Calculated properties

Formula & Space group & Theory & Result \\
\hline
Ga4Ir3La2Pd & P-4m2 & DFT (r2SCAN) & principal component of the electric field gradient at the lanthanum site 3.64 ×10²¹ V/m²; lanthanum electric field gradient (EFG) asymmetry parameter 0.84; magnitude of the La quadrupole coupling constant 18.1 MHz; highest pure quadrupole resonance frequency of lanthanum 3.59 MHz; principal component of the electric field gradient at the palladium site 9.61 ×10²¹ V/m²; palladium electric field gradient (EFG) asymmetry parameter 0.00 \\
Cu3Ga & P6_3/mmc & DFT (r2SCAN) & principal component of the electric field gradient at the copper site -1.20 ×10²¹ V/m²; copper electric field gradient (EFG) asymmetry parameter 0.74; magnitude of the Cu quadrupole coupling constant 6.40 MHz; highest pure quadrupole resonance frequency of copper 3.48 MHz; principal component of the electric field gradient at the gallium site -0.44 ×10²¹ V/m²; gallium electric field gradient (EFG) asymmetry parameter 0.00 \\